Calculated properties

With r2SCAN meta-GGA, we obtain for the point defect Ir_Rh (site 3 of 3) in Y-Rh-Pd compound Y₄Rh₃Pd (P4/mmm) (1 in 12) a density of states N(E) averaged over approximately EF ± 0.4 eV of 0.484 states/eV per atom.

Calculations on the point defect Ca_La in lanthanum vanadium nickel phosphide LaVNiP₂ (I4̄m2) (1 in 5) with DFT (PBEsol) yield a density of states N(E) averaged over approximately EF ± 0.4 eV of 0.743 states/eV per atom, a degree of spin polarisation around EF of 7.14 %, a net spin magnetic moment per cell of 5.369 Bohr magnetons and a maximum local spin moment of 0.790 Bohr magnetons.

Calculations on the point defect Sr_Y in Y-Ni-Zn compound YNi₂Zn₃ (P6/mmm) (1 in 6) with DFT (PBEsol) yield a density of states N(E) averaged over approximately EF ± 0.4 eV of 0.586 states/eV per atom.

Calculations on the zirconium palladium antimonide Zr₂PdSb₃ (P4̄m2) with LAK yield a density of states N(E) averaged over approximately EF ± 0.4 eV of 0.457 states/eV per atom.